Calculated properties

SiO2 on Si(001) (model 2), Si atom (bonded to 4 O at 1.60 to 1.63 Å; 5.7 Å into the amorphous SiO2 from the interface) in a stack / hybrid DFT (HSE06) (remark: one small model of the interface) / intrinsic-atomic-orbital (IAO) charge of Si (ground state) 1.85 e